Computed values

formula  space group  functional  result
tetragonal PbCdSn2Sb4  I-4, no. 82  HSE  DOS within ~0.2 eV of EF 0.177 states/eV per atom
monoclinic CsAlSe3  Cc, no. 9  B3LYP  frequency of the lowest Γ-point optical mode (negative values denote imaginary frequencies) 19.21 cm⁻¹
monoclinic CsKLi2O2  Cm, no. 8  MACE-MPA-0 (machine-learned potential)  frequency of the lowest Γ-point optical mode (negative values denote imaginary frequencies) 40.20 cm⁻¹
Mg3Zn2S4Te  P1  SevenNet-l3i5 (machine-learned potential)  G_Hill 19.76 GPa; Young's modulus (Voigt–Reuss–Hill average) 52.81 GPa; ω_max(Γ) of the simulation cell 336.2 cm⁻¹; enthalpy of mixing ΔH_mix from the I-4 end members Zn5S4Te and Mg5S4Te 15.56 meV per atom; νH 0.337; longitudinal wave speed cL in a polycrystal 4.993 km/s